* β-ZrF4(100) with one ZrF4 adunit, reaction Zr(OH)2* + 2 F* → ZrF2(OH)2(g) at the added Zr atom (originally bonded to 6 F), A = 1.54 nm² per surface cell: RPBE//r2SCAN+rVV10 (remark: not checked against measurements) E_des of the etch product -0.24 eV
* bare Cu2O(111), reaction CuCl(CO)2* + H* (on O) → Cu vacancy holding 1 H + CuCl(CO)2(g) at a top Cu atom (originally bonded to 1 O), 1.24 nm² cell: RPBE//r2SCAN+rVV10 (remark: not checked against measurements; a state may be metastable; its electronic state is in doubt) E_des of the etch product 1.08 eV
* fluorinated α-Al2O3(0001) with 10.2 F/nm², reaction Al(dmae)3* → Al vacancy + Al(dmae)3(g) (dmae = 2-dimethylaminoethoxide) at a top Al atom (originally bonded to 3 F and 3 O), for a reconstructed variant of the surface, lateral cell area 1.37 nm²: RPBE//r2SCAN+rVV10 (remark: not checked against measurements; the surface has many rebuilt forms, and lower ones may exist) E_des of the etch product 2.27 eV
* bare CaO(100), reaction Ca(OCH3)2* + 2 H* (on O) → Ca vacancy holding 2 H + Ca(OCH3)2(g) at a top Ca atom (originally bonded to 5 O), 1.37 nm² cell: r2SCAN+rVV10 (remark: not checked against measurements) E_des of the etch product 4.27 eV
* fluorinated monoclinic ZrO2(-111), with 18.0 F per nm², reaction Zr(OCH3)* + 3 F* → Zr vacancy + ZrF3(OCH3)(g) at a top Zr atom (originally bonded to 6 F; already out on the surface, 6.4 Å from its lattice site), in a rebuilt form of the surface, 1.33 nm² cell: rev-vdW-DF2//r2SCAN+rVV10 (remark: not checked against measurements; includes a rearrangement of the surface; the surface has many rebuilt forms, and lower ones may exist; the surface is metastable, as it has a lower form) E_des of the etch product 1.89 eV
* fluorinated anatase TiO2(101) at 10.3 F/nm², reaction Ti(NMe2)* + 3 F* → Ti vacancy + TiF3(NMe2)(g) at a top Ti atom (originally bonded to 4 O and 2 F), A = 1.16 nm² per surface cell: HSE06-D3(BJ)//r2SCAN+rVV10 (remark: not checked against measurements) E_des of the etch product 4.15 eV
* MnCl2 surface with (10-14) orientation, reaction Mn(acnac)2* → Mn vacancy + Mn(acnac)2(g) (acnac = 4-iminopent-2-en-2-olate) at a top Mn atom (originally bonded to 5 Cl), A = 1.58 nm² per surface cell: ωB97M-V//r2SCAN+rVV10 (remark: not checked against measurements; a structure isn't fully relaxed; another spin state is close in energy) E_des of the etch product 3.45 eV
* a-SiO2 with 1.4 free OH/nm², reaction Si(hfac)4* + 4 H* (on O) → Si vacancy holding 4 H + Si(hfac)4(g) at a top Si atom (originally bonded to 4 O), A = 1.45 nm² per surface cell: RPBE//r2SCAN+rVV10 (remark: not checked against measurements; a state may be metastable; another Si also takes a fifth neighbour, which the equation doesn't show; crowded by its periodic images; one patch of a glass that a learned potential made; the site is in a strained three-membered ring; the surface is metastable, as it has a lower form) E_des of the etch product -1.18 eV
* bare (111) facet of bixbyite-structured Y2O3, reaction YCl3(py)2* + 3 H* (on O) → Y vacancy holding 3 H + YCl3(py)2(g) (py = pyridine) at a top Y atom (originally bonded to 5 O), A = 1.94 nm² per surface cell: RPBE//r2SCAN+rVV10 (remark: not checked against measurements; a state may be metastable) E_des of the etch product 2.65 eV
* sixfold-coordinated site on ScF3(100), reaction Sc(HCOO)3* → Sc vacancy + Sc(HCOO)3(g) at a top Sc atom (originally bonded to 6 F), A = 1.62 nm² per surface cell: r2SCAN+rVV10 (remark: not checked against measurements; a state may be metastable; includes a rearrangement of the surface; the vacancy's form may be peculiar to r2SCAN+rVV10) E_des of the etch product 5.02 eV
* MgO (100) surface, no adsorbates, reaction MgCl2(NMe3)2* + 2 H* (on O) → Mg vacancy holding 2 H + MgCl2(NMe3)2(g) at a top Mg atom (originally bonded to 5 O), A = 1.41 nm² per surface cell: ωB97M-V//r2SCAN+rVV10 (remark: not checked against measurements; a state may be metastable) E_des of the etch product 1.98 eV
* α-AlF3(01-12) decorated with a single added AlF3 unit, reaction Al(OH)2* + F* → AlF(OH)2(g) at the added Al atom (originally bonded to 5 F), A = 1.92 nm² per surface cell: HSE06-D3(BJ)//r2SCAN+rVV10 (remark: not checked against measurements) E_des of the etch product 3.98 eV
* CoCl2(10-14) with a single CoCl2 unit added, reaction Co(en)* + 2 Cl* → CoCl2(en)(g) (en = ethylenediamine) at the added Co atom (originally bonded to 4 Cl), A = 1.49 nm² per surface cell: RPBE//r2SCAN+rVV10 (remark: not checked against measurements; its electronic state is in doubt) E_des of the etch product 0.13 eV
* fluorinated rutile SnO2(110), with 9.3 F per nm², reaction SnBr* + 3 F* → Sn vacancy + SnF3Br(g) at a top Sn atom (originally bonded to 5 O and 1 F), 1.29 nm² cell: HSE06-D3(BJ)//r2SCAN+rVV10 (remark: not checked against measurements; sensitive to the slab's thickness) E_des of the etch product 5.60 eV
* five-coordinate site of CrF3(01-12), reaction Cr(CH3)2* + F* → Cr vacancy + CrF(CH3)2(g) at a top Cr atom (originally bonded to 5 F), A = 1.27 nm² per surface cell: r2SCAN+rVV10 (remark: not checked against measurements; a state may be metastable; includes a rearrangement of the surface) E_des of the etch product 5.05 eV
* CuCl surface with (110) orientation, reaction Cu(SCH3)* → Cu vacancy + Cu(SCH3)(g) at a top Cu atom (originally bonded to 3 Cl), A = 1.60 nm² per surface cell: ωB97M-V//r2SCAN+rVV10 (remark: not checked against measurements; the whole slab distorted, so it may not be the real surface) E_des of the etch product 3.47 eV